Formula  Symmetry  Method  Result
Au5In4Al  P1  r2SCAN  average Au Bader charge -0.84 e; average In Bader charge 0.59 e; average Al Bader charge 1.84 e
ε-FeSi-type NiSi  -  r2SCAN  average Ni Bader charge -0.35 e; average Si Bader charge 0.35 e
MgAg6Ga5  #12  r2SCAN  average Mg Bader charge 1.57 e; average Ag Bader charge -0.26 e; average Ga Bader charge 0.00 e
AgPb2Cl6  #136  r²SCAN+rVV10  average Ag Bader charge 0.79 e; average Pb Bader charge 1.37 e; average Cl Bader charge -0.59 e
TlBa7(BO3)6  R-3  r2SCAN  average Tl Bader charge 1.65 e; average Ba Bader charge 1.64 e; average B Bader charge 2.39 e; average O Bader charge -1.52 e
RbNa2VS4  #121  r²SCAN+rVV10  average Rb Bader charge 0.82 e; average Na Bader charge 0.86 e; average V Bader charge 1.66 e; average S Bader charge -1.05 e
Tl3CeY2Te6  #12  r²SCAN+rVV10  average Tl Bader charge 0.50 e; average Ce Bader charge 1.68 e; average Y Bader charge 1.86 e; average Te Bader charge -1.15 e
BaAgIn3  #63  r2SCAN  average Ba Bader charge 1.26 e; average Ag Bader charge -0.67 e; average In Bader charge -0.20 e
CaHf3Zr2N6  C2/m  r2SCAN  average Ca Bader charge 1.38 e; average Hf Bader charge 2.21 e; average Zr Bader charge 1.86 e; average N Bader charge -1.96 e
NaAgCdF4  #74  r2SCAN  average Na Bader charge 0.90 e; average Ag Bader charge 0.75 e; average Cd Bader charge 1.48 e; average F Bader charge -0.78 e
Ba3H5Br  #63  r2SCAN  average Ba Bader charge 1.45 e; average H Bader charge -0.71 e; average Br Bader charge -0.82 e
La2AgAu4Si3  P-4m2  r2SCAN  average La Bader charge 1.66 e; average Ag Bader charge -0.08 e; average Au Bader charge -1.04 e; average Si Bader charge 0.30 e